Computed values

a-B15.8Si14Ge6.1O64 by r2SCAN+rVV10 (remark: a learned potential made the glass; the cells have voids) => harmonic vibrational heat capacity per unit mass at 500 K 0.932 J/g·K, harmonic vibrational heat capacity per unit mass at 600 K 0.999 J/g·K
amorphous gallium-germanium-arsenic-selenium (12 at.% Ga, 26 at.% Ge, 31 at.% As and 31 at.% Se) by r2SCAN+rVV10 (remark: a learned potential made the glass; its conductivities tend to be high) => minimum thermal conductivity κ_min at 300 K from the Cahill model 0.40 W m⁻¹ K⁻¹, Cahill–Pohl κ_min(T → ∞) 0.42 W m⁻¹ K⁻¹, longitudinal sound velocity vl 3.08 km/s, transverse elastic wave velocity 1.72 km/s